DFT results

| Formula | System | Theory | Remark | Stable charge across the gap of Si0.75Ge0.25 [e] |
|---|---|---|---|---|
| O vacancy near the interface of SiO2 on Si-strained Si0.75Ge0.25(001) | in the Si0.75Ge0.25, 0.3 Å away from interface 1 | r²SCAN | one site in one model; shallow levels aren't counted | 0.00 |